First-principles data

| Formula | Space group | Case | Theory | Result |
|---|---|---|---|---|
| orthorhombic YWN3 | Ama2, orthorhombic | - | DFT (PBEsol) | formation energy per atom -1.1 eV per atom |
| alpha-cristobalite AlPO4 | - | (110) surface plane, t_film = 5.1 Å | DFT-LDA | VBM depth below vacuum 8.7 eV |